The (101) surface of CaSn2Bi in Cmcm was studied in r2SCAN+rVV10, where its surface energy σ equals 0.62 J/m^2. Within DFT-r2SCAN, the (100) surface of NaScTi6N8 in Fm-3m is found to have a surface energy σ of 1.15 J/m^2.